Simulation summary

scandium molybdenum nitride (Sc2MoN4) (Pnma) / DFT-HSE06 / theoretical Eg^dir: 2.90 eV / theoretical Eg^SOC: 2.89 eV
AgLiKSbSe2S2 (C2) / r²SCAN+rVV10 / bulk modulus K: 29 GPa
Pd-In-Ga compound Pd4InGa3 (R3), (10-11)-oriented surface, slab: large / DFT-r2SCAN / energy of carbon adsorption with the regularized-restored SCAN (r²SCAN) functional: 3.90 eV / DFT-r2SCAN CH3 adsorption energy: 0.79 eV / r²SCAN adsorption energy difference ΔE_C − ΔE_CH3: 3.11 eV
manganese scandium niobium oxide (Mn2ScNbO6) (R3) / r²SCAN+U / average volume per atom: 12 Å3/atom
thallium niobium oxide (TlNb3O8) (C2/m) / r²SCAN+rVV10 / enthalpy of formation: -2.7 eV/atom
titanium tantalum boride (Ti2TaB4) (Imm2) / DFT-r2SCAN / density ρ: 7.69 g/cm³ / decomposition energy (negative if stable): 1 meV atom⁻¹ / atomization energy per atom: 7.01 eV/atom / Fermi-level density of states: 0.26 per eV per atom
Ni-In compound NiIn3 (I4/mmm), (001)-oriented surface / RPBE (remark: relaxed again to a volume 8% larger than its try's) / ΔE_H (RPBE): 0.41 eV
Pd3Be2P (P4/mmm), (001) surface / RPBE / ΔE_H (RPBE): -0.14 eV / ΔE_S (RPBE): -0.36 eV / RPBE adsorption energy of H relative to that of S: 0.22 eV
Mn11Sb2O14 (R-3m) / r²SCAN+U / enthalpy of formation: -1.8 eV/atom
NiHfF7 (P21) / r²SCAN+rVV10 / maximum on-site magnetic moment: 0.87 μ_B / saturation magnetisation μ_0M_s: 0.11 T
BaSb2Te4 (R-3m) / r²SCAN+rVV10 / enthalpy of formation: -0.6 eV/atom
Ba5Ru2O9I2 (P63mc) / DFT-HSE06 / theoretical electronic band gap: 2.6 eV
Li60AgNb11O60 (Pm) / DFT-HSE06 / theoretical electronic band gap: 2.5 eV
potassium fluoride (K4F3) (R-3m) / DFT-r2SCAN / net magnetic moment μ: 0.0 μ_B/atom
nickel boride (Ni2B) (Fddd) / DFT-r2SCAN / density ρ: 8.31 g/cm³ / atomization energy per atom: 5.43 eV/atom / Fermi-level density of states: 0.621 per eV per atom; vs experiment: Ni2B (CuAl2 type, I4/mcm): density = 7.9 g/cm³
palladium cadmium antimonide (PdCdSb) (F-43m) / DFT-r2SCAN / enthalpy of formation: -0.4 eV/atom